- monoclinic dysprosium oxide, Li_i: DFT (r2SCAN) (remark: 4f moments left out) ΔV on adding one Li atom 3.9 Å³, change in total magnetization of the cell upon insertion of one Li atom 0.00 μ_B
- MgZn4Te5 in P3m1, Li_i: r2SCAN+rVV10 ΔV on adding one Li atom 13.4 Å³, change in total magnetization of the cell upon insertion of one Li atom 0.00 μ_B